TiZrCN (R3m) | r2SCAN | mean density of states in a window of roughly ±0.4 eV centred on E_F 0.286 states/eV per atom
B20 PtAl (P213, cubic), Cr_Pt center, 1 in every 32 substituted | HSE06 (remark: doubtful) | substitution energy 1.9 eV
Sc4CoSb (C2/c, monoclinic) | r2SCAN | calculated VBM–CBM gap 0.0 eV
Y8SiAs4S3 (R-3m, rhombohedral), Ne_i^0 center, pure-element reservoirs, 32-atom supercell | r2SCAN | energy of formation 2.7 eV